Calculated properties

When the removal of one surface atom as SiH(g) on Si(100) slab with H surface coverage of 3.4 atoms per square nanometre, built from the bare p(2×2) surface with buckled dimers (periodic surface cell, 1.18 nm² in area) is calculated with rev-vdW-DF2//r²SCAN+rVV10 (remark: not checked against measurements; an upper bound), the removal energy of the most easily removed site found, with surface species providing any ligands is 6.41 eV.